a shorted capacitor of polar (Pca21) Hf0.5Zr0.5O2 (111) between Ir(111) electrodes, 6 cation planes thick, ordered alloy, fcc Ir strained to fit the film, abrupt single-domain model, polarization counted from cubic fluorite, polarized from bottom to top, with one O vacancy just under cation plane 3 from the bottom (by its place in the cubic fluorite), on a site that is fourfold in the bulk, one per 45 Å², neutral cell by r2SCAN+rVV10 (remark: not checked against measurements; includes a local reversal of the film's polarization; includes a change in the film far from the defect) → defect formation energy of the vacancy (chemical potential from O2 at 0 K, no correction applied) 6.00 eV
4H-SiC, Mo_{Si}, 4H polytype, charge +1, spin 1/2, on the quasi-cubic site of Si, about Cs symmetry, nucleus: Si with 4 C at 1.87 to 1.90 Å, 3.08 Å from the atom with the most spin, mean of 2 alike by PBEsol on HSE06 geometries (remark: a mean over unlike nuclei or directions) → N↑ − N↓ in the atom's Voronoi cell 0.016 electrons
the reaction CH3C(CH2)CH2* → tmm* + H* on Al/Cu-terminated η2-CuAl(001) (axes b < c < a), tmm: trimethylenemethane by optB88-vdW//rev-vdW-DF2 (remark: the same calculation in rev-vdW-DF2 missed its lab check; the barrier may be too low, as DFT didn't follow the whole path) → barrier height from the adsorbed reactant to the transition state 0.89 eV
beta-Ga2O3, nearest-neighbor V_{Ga}–Mg_{Ga} pair, 4-fold O-coordinated Ga site (mean distance 1.84 Å) and 6-fold O-coordinated Ga site (mean distance 2.00 Å), total magnetic moment 2 μB for q = -2 and 1 μB for q = -3, metastable configuration for q = -2 by DD-r2SCAN (remark: the pair isn't bound at some charges; an unsure charge correction; its two charges lie on unlike sites; such values missed their lab check) → vertical photoluminescence energy for electron capture at charge -2 1.35 eV, vertical photoionisation energy for electron release from charge state -3 4.27 eV
a-GaZnO (Ga:Zn = 1:2), O atom (neighbours Ga at 1.84 Å (which has 4 O), Ga at 1.92 Å (4 O), Zn at 1.97 Å (4 O), Zn at 2.42 Å (5 O)), melt-quench model no. 1, without defects, 1 eV smearing, energy calibration from the experimental ZnO peak position by LAK with a full core hole on r2SCAN geometries (remark: not checked against measurements; a learned potential made the glass) → maximum cross-section σ_max of the 1st of 3 O K-edge absorption peaks 1.37 Mb, O K-edge absorption cross section at the 2nd of 3 peaks 0.54 Mb, O K-edge NEXAFS cross section at the 3rd of 3 maxima 0.37 Mb
In2O3 (amorphous), In atom (bonded to 6 O; 2.34 Å from the defect) at interstitial H (charge -1; as a hydroxyl; nearest metals In at 2.3 Å, In at 2.7 Å, In at 2.7 Å, In at 2.8 Å and In at 3.1 Å) by DFT-r2SCAN (remark: such values missed their lab check, which had only other elements; a learned potential made the glass; it may ionize in a larger cell; metals trap two of the electrons, and in HSE06 such forms are almost never as stable as charge +1; includes a lasting rearrangement of the glass) → ¹¹⁵In NMR quadrupolar coupling parameter C_Q 85 MHz, η (EFG) 0.77
HfSiO4 (I41/amd), Ni on Hf's site, charge 0, spin 1, about C1 symmetry, nucleus: Ni with 6 O at 2.02 to 2.21 Å, part of the defect and with the most spin by DFT-HSE06 (remark: transition-metal guests' couplings missed their lab check; much of the isotropic part may be the PAW potential's error; the orbital term is left out, and may be large) → isotropic component of the nickel-61 hyperfine tensor 73.0 MHz
amorphous oxide with a metal composition of In:Ga:Zn = 1:4:1, O atom (neighbours Ga at 1.84 Å (which has 4 O), Ga at 1.89 Å (4 O), Zn at 1.96 Å (4 O)), pristine, quenched model 7 by r2SCAN ΔSCF (remark: not checked against measurements; a learned potential made the glass) → O 1s core-level shift (CLS) from the mean O binding energy in the pristine film 0.15 eV
CH3OH adsorbed on Si/Ti-terminated C54-TiSi2(131) (axes a < b < c) by optB88-vdW//rev-vdW-DF2 (remark: the same calculation in rev-vdW-DF2 missed its lab check) → adsorption energy (negative values indicate binding) -1.36 eV, formation energy relative to CH4(g), H2O(g) and H2(g) -0.21 eV
aminated m-HfO2(001) carrying 3.8 μ2-NH2 and 3.8 μ2-OH per nm², band of the bend of NH bonded to two Hf and Si (mixed with the Si-N stretch of NH bonded to two Hf and Si; rock of CH3 bonded to Si; the lower in wavenumber of 2 such; 2 modes per cell) at the reacting site after the step N-H* + SiMe3(NMe2) → N-SiMe3* + HNMe2, A_cell = 1.1 nm² by DFT-PBEsol (remark: not checked against measurements; the product may have lower forms) → infrared intensity per cell for polarization perpendicular to the surface 6.9 km/mol
amorphous SiOCN with 11% H (modelled as Si40O40N18C10H14), reaction Si-O + CH3OH → Si-OCH3 + H-O of one molecule with one Si-O bond, at one 1.63 Å bond picked for a low transition state, with the attacked Si bonded to 4 O, and the leaving O to 2 Si at an angle of 156° to the bond by transition-state theory on r2SCAN+rVV10 (remark: not checked against measurements; the glass is a bond-switching model; may be several orders of magnitude too high; no tunnelling or back reaction) → lg k at 25 °C (rate constant k in s⁻¹, reactant molecule already beside the bond) -3.4, log10 per-bond rate (s⁻¹, equilibrated with 1 bar of gas, 25 °C) -3.4
α-cristobalite SiO2(101) with a single-silanol density of 4.9 nm⁻², gain peak (mostly the O-H stretch of hydrogen-bonded OH bonded to Si; the highest in wavenumber of 3 such) in the infrared difference spectrum (after less before, reacting groups only, field normal to the surface, 20 cm-1 line width) of the step O-H* + Si(nPr)(OMe)3 → O-Si(OMe)3* + C3H8, A_cell = 1.6 nm² by r2SCAN+rVV10 (remark: not checked against measurements; the product may have lower forms) → height-matched single-line IR intensity gained per simulation cell 11 km/mol
gas-phase dissociative electron attachment e⁻ + NbCl4(OtBu) → NbCl3(OtBu) + Cl⁻ by r2SCAN-D4//ωB97X-D3(BJ) (remark: not checked against measurements) → thermochemical threshold at 0 K -0.14 eV
hexagonal ZrB2 (P6/mmm), added Os atom, occupying a B site after displacing its B atom by DFT-r2SCAN → local magnetic moment on Os 0 Bohr magnetons, relaxation volume 30.1 Å^3, nearest Os–B separation 2.04 Å, nearest Os–Zr separation 2.64 Å
gaseous MnCp(CO)(PH3)⁻, doublet, anion of: carbonyl(cyclopentadienyl)(phosphine)manganese by PBE0-D3(BJ)//ωB97X-D3(BJ) (remark: the quartet is spin-contaminated, so the true gap may differ much) → relative electronic energy of the quartet state (doublet = 0) 0.22 eV
amorphous In-Ga oxide (In:Ga = 1:2), O atom (bonded to 2 In and 1 Ga; 3.95 Å from the defect) at interstitial H (charge +1; as a hydroxyl; nearest metals Ga at 2.5 Å, Ga at 2.7 Å, Ga at 2.7 Å, In at 2.7 Å and Ga at 3.3 Å) by HSE06 on r2SCAN geometries (remark: such values missed their lab check; a learned potential made the glass) → ¹⁷O C_Q 5.71 MHz
a 6-atom Cu cluster on bare IrO2(110), unreacted with the surface by RPBE (remark: the same calculation in r2SCAN+rVV10 missed its lab check; the thin slab distorts) → E(heaped or upright) − E(flat-lying) 0.27 eV
the gas-phase protolysis W((CH3)3CN)2(N(CH3)2)2 + HCOOH → W((CH3)3CN)2(N(CH3)2)(HCOO) + HN(CH3)2 by ωB97X-D3(BJ) → change in entropy from reactants to products at 298 K and 1 bar -5.5 J/(mol K), ZPE contribution to the enthalpy of reaction 4.1 kJ mol⁻¹
one C atom on free-standing graphene with a divacancy whose 4 rim atoms are replaced by N and O in turn, at the top of the permeation barrier by r2SCAN+rVV10 (remark: changing places with one of the sheet's atoms may be far easier) → membrane deformation energy 1.25 eV, total magnetic moment 0.00 Bohr magnetons
surface reaction CHC(C)CHCHC_ads → CHCCHCHC_ads + C_ads at the Al-terminated (10-11) surface of Ni2Al3 by harmonic transition-state theory on r2SCAN+rVV10//rev-vdW-DF2 (remark: the same calculation in rev-vdW-DF2 missed its lab check on barriers) → decadic logarithm of the forward rate coefficient in s⁻¹ at 200 °C 2.1, decadic logarithm of the forward rate coefficient in s⁻¹ at 300 °C 4.0, decadic logarithm of the forward rate coefficient in s⁻¹ at 400 °C 5.3, common logarithm of the rate constant of the back reaction in s⁻¹ per site, at 300 °C and unit coverages -4.4
O_i near the SiO2/Si-strained Si0.75Ge0.25(001) interface, 1.7 Å into the Si0.75Ge0.25 from interface 1, bonded to 3 Si at charge +2, bonded to 2 Si at charge 0, Fermi level at the VBM of Si0.75Ge0.25, against O2 molecules by DFT-r2SCAN (remark: one site in one model; not checked against measurements) → E^f (q = +2) -2.79 eV, E^f (q = 0) -4.46 eV
gas-phase ligand exchange Ir(EtCp)(cod) + AlH3 → IrH(cod) + AlH2(EtCp), cod: 1,5-cyclooctadiene by ωB97M-V on a saddle from the learned potential OrbMol-v2 (remark: not checked against measurements; DFT didn't confirm this saddle) → electronic energy of the transition state for step 2 of 2 on the singlet pathway relative to the separated reactants -66.6 kJ mol⁻¹
amorphous oxide with a metal composition of In:Ga:Zn = 3:2:1, Ga atom (bonded to 4 O; 3.81 Å from the defect) at an O vacancy (charge 0; the missing O was bonded to 2 In, 1 Ga and 1 Zn; nearest metals Zn at 1.5 Å, Ga at 1.7 Å, In at 2.2 Å, In at 2.7 Å and In at 3.2 Å) by LAK on r2SCAN geometries (remark: such values missed their lab check; a learned potential made the glass; the sign means little, as η is near 1) → nuclear quadrupole coupling constant C_Q of ⁷¹Ga -16.8 MHz
amorphous In-Ga-Zn oxide (In:Ga:Zn = 1:3:2), Ga atom (bonded to 4 O; 3.25 Å from the defect) (the highest in coupling of 3 such) at interstitial H (charge -1; as a hydroxyl; nearest metals Ga at 2.4 Å, Zn at 2.4 Å, In at 2.7 Å, Ga at 3.0 Å and Ga at 3.0 Å) by DFT-r2SCAN (remark: such values missed their lab check; a learned potential made the glass; metals trap two of the electrons, and in HSE06 such forms are almost never as stable as charge +1; the sign means little, as η is near 1) → nuclear quadrupole coupling constant C_Q of ⁷¹Ga 20.6 MHz, η (EFG) 0.95
α-Al2O3 (R-3c), Ca on Al's site next to Ca on Al's site, in its lowest form at each charge by DFT-HSE06 (remark: the supercell may bias an open shell's anisotropy; not checked against measurements) → hydrostatic strain-induced shift in formation energy for charge state q = -1 at ΔV/V = -1.5%, with E_F at the valence band maximum 582 meV, hydrostatic strain-induced shift in formation energy for charge state q = -1 at ΔV/V = +1.5%, with E_F at the valence band maximum -575 meV, formation enthalpy change of the defect in charge state -1 with -2% equibiaxial strain in the (001) plane, Fermi energy at the valence-band edge 1439 meV, formation enthalpy change of the defect in charge state -1 with +2% equibiaxial strain in the (001) plane, Fermi energy at the valence-band edge -1622 meV, E_form(ε = -1%) − E_form(ε = 0), uniaxial σ ∥ [100], q = -1, E_F = E_V, lowest-energy orientation 208 meV, E_form(ε = +1%) − E_form(ε = 0), uniaxial σ ∥ [100], q = -1, E_F = E_V, lowest-energy orientation -341 meV
GaN in the flat-layer P6_3/mmc-type hexagonal structure (planarity imposed), with Be on 8.33% and Ge on 8.33% of cation sites, stress-free, Ga40Be4Ge4N48 SQS supercell, one configuration by DFT-r2SCAN (remark: not checked against measurements) → energy relative to the wurtzite phase 456.7 meV per formula unit
(-111) HfF4, reaction Hf(acac)3* + F* → Hf vacancy + HfF(acac)3(g) at a top Hf atom (originally bonded to 6 F), A = 1.78 nm² per surface cell by rev-vdW-DF2//r2SCAN+rVV10 (remark: not checked against measurements; a state may be metastable) → desorption energy of the volatile etch product 2.65 eV
bare β-Si3N4(0001), surface N atom (bonded to 2 Si, and to C of the adsorbate; 0.4 Å below the adsorbate-free surface's top heavy atom) beside intact adsorbed CO2, coverage 0.67 per nm² by r2SCAN ΔSCF on r2SCAN+rVV10 geometries (remark: its lab check passed, but had no case like this; the surface is metastable, as it has a lower form) → BE(N 1s) relative to E_vac of the surface prior to adsorption (single-line experimental calibration) 404.66 eV, ΔE_B(N 1s) relative to the substrate line 2.03 eV, N 1s CLS in the initial-state approximation, relative to the substrate peak 1.51 eV, final-state relaxation term in BE(N 1s) − BE(substrate N 1s) 0.52 eV
cubic Y2O3 (Ia-3), Ni on Y's site, on the Y site with 6 O neighbours at a mean 2.28 Å, net spin 1 μB at charge 0 and 2 μB at charge -1 by DFT-HSE06 (remark: such barriers missed their lab check, and real ones can be far lower) → classical electron capture barrier at charge 0 from the configuration coordinate diagram 1.34 eV
gaseous Mo(acac)2, name: bis(acetylacetonato)molybdenum by G0W0@ωB97X-D3(BJ)//ωB97X-D3(BJ) (remark: not checked against measurements) → E_B of occupied level 7 (numbered from the HOMO, degenerate levels grouped) 10.3 eV, E_B of occupied level 8 (numbered from the HOMO, degenerate levels grouped) 10.5 eV, E_B of occupied level 9 (numbered from the HOMO, degenerate levels grouped) 11.2 eV, E_B of occupied level 10 (numbered from the HOMO, degenerate levels grouped) 11.6 eV, E_B of occupied level 11 (numbered from the HOMO, degenerate levels grouped) 12.3 eV, E_B of occupied level 12 (numbered from the HOMO, degenerate levels grouped) 12.6 eV
bare Ag(111), ordered monolayer of the sulfonic acid C6H6O3S (R-SO3H → RSO3* + ½ H2, R = phenyl), 4.63 molecules per nm², 2 per cell by rev-vdW-DF2 → mean count of surface attachment bonds 3 per molecule, mean molecule–substrate oxygen–silver bond distance 2.30 Å
missing silicon atom with added H near the interface of amorphous SiO2 on amorphous InGaZnO4, a-SiO2 side of interface 1, d = 1.8 Å by DFT-HSE06 (remark: one site in one model; the passivant doesn't stay bonded at the defect; the defect moves or rebonds away from this site; this method missed its lab check) → isotropic hyperfine coupling constant A_iso of the 17O nucleus with the most spin density, charge state -2 -45.4 MHz